At the r2SCAN+rVV10 level, Ti₂SnS₃Se₃ (space group P3m1, No. 156) (-1% uniaxial strain parallel to [11̄00]) shows a volume of 21.9 A^3/atom.
At the DFT (r2SCAN) level, V₂AlO₆ (space group C2/m, No. 12) shows an Al-site bond length averaged over the 6 nearest neighbours of 1.918 Å.